Simulation summary

| Compound | Symmetry | Case | Method | Remark | E_form [eV] |
|---|---|---|---|---|---|
| K2PdSe2 | Immm, No. 71 | neutral Se antisite on the Pd site, vs. pure elements, 35 atoms/cell | AM05 | doubtful: it includes the strain energy of another functional's geometry | 0.51 |